First-principles data

compound & space group & case & functional & calculated maximum gap around the Fermi energy [eV] & calculated electronic gap between occupied and empty levels [eV] \\
\hline
In$_2$GaAl$_4$P$_7$ & Cm & point defect Ga$_\text{Al}$[0] (site 3 of 4), 28-atom cell & GGA-PBEsol & 1.379 & 1.379 \\